## Ag2BC2 (space group I4/mmm)
PBE results
DOS within ~0.2 eV of E$_{F}$: 0.361 states/eV per atom

## MoW$_{3}$ (space group P2/m, no. 10)
r2SCAN results
DOS within ~0.2 eV of E$_{F}$: 0.429 states/eV per atom

## MgSi$_{2}$ (space group R$\bar{3}$m, no. 166)
PBEsol results
DOS within ~0.2 eV of E$_{F}$: 0.272 states/eV per atom
mean magnitude of the group velocity on the Fermi surface: 7.904 10⁵ m/s

## Ir$_{3}$Ti$_{3}$Ge$_{2}$Si (space group P3, no. 143)
LDA results
DOS within ~0.2 eV of E$_{F}$: 0.657 states/eV per atom

## Hf$_{3}$TaN$_{4}$ (space group R$\bar{3}$m, no. 166), P = 1.5 GPa
PBE results
DOS within ~0.2 eV of E$_{F}$: 0.338 states/eV per atom

## MoTaTe$_{4}$ (space group P$\bar{6}$m2, no. 187)
PBE results
DOS within ~0.2 eV of E$_{F}$: 0.543 states/eV per atom

## Mo$_{7}$W (space group P2/m, no. 10)
PBE results
DOS within ~0.2 eV of E$_{F}$: 0.637 states/eV per atom

## purple plague (AuAl$_{2}$), [111] axis strained uniaxially by +1%
r2SCAN results
DOS within ~0.2 eV of E$_{F}$: 0.294 states/eV per atom
mean magnitude of the group velocity on the Fermi surface: 11.16 10⁵ m/s
E$_{strain}$: 0.854 meV per atom
uniaxial stress (tension positive): 1.476 GPa